zincblende InP, hydrogen–sulfur complex (Hᵢ–S_{P}), charge 0 by r2SCAN meta-GGA (remark: such values missed their lab check, which had only other elements; one k-point can split like atoms by about 0.3 eV) → initial-state In 3d binding-energy shift from the perfect crystal (one atom 0.6 Å from the defect's centre) -0.33 eV, initial-state P 2p binding-energy shift from the perfect crystal (mean over 3 atoms 2.6 Å from the defect's centre) -0.14 eV, initial-state In 3d binding-energy shift from the perfect crystal (mean over 3 atoms 4.1 Å from the defect's centre) -0.12 eV, initial-state In 3d binding-energy shift from the perfect crystal (mean over 3 atoms 4.2 Å from the defect's centre) 0.37 eV, initial-state P 2p binding-energy shift from the perfect crystal (mean over 3 atoms 4.9 Å from the defect's centre, the lower in value of 2 sorts there) -0.12 eV, initial-state P 2p binding-energy shift from the perfect crystal (one atom 4.9 Å from the defect's centre, the higher in value of 2 sorts there) 0.08 eV